Computed values

[GW (G0W0@PBE)] NaLiMgGeO4 (Cm), 1:1 superlattice: calculated Eg = 5.46 eV
[r2SCAN+D3(BJ)] RbCl (Pm-3m): calculated Eg = 5.90 eV; vs observed: RbCl (Fm-3m): band gap = 8.3 eV